crystal	case	functional	remark	lattice constant along the metal-oxygen chain axis [Å]	lattice constant along the halogen-bridged axis [Å]	separation of the two outermost atomic planes [angstrom]	metal dimerization (long minus short metal-metal distance across the halogen bridges) [Å]	2D stress along the metal-oxygen chain axis (positive if tensile) [N/m]	2D stress along the halogen-bridged axis (positive if tensile) [N/m]
an NbOI2-type monolayer of NbOBr2	at -4% biaxial strain, relaxed from a polar start	r2SCAN+rVV10	not checked against measurements; it has no polar well	3.714	6.719	4.25	0.870	-7.35	-3.23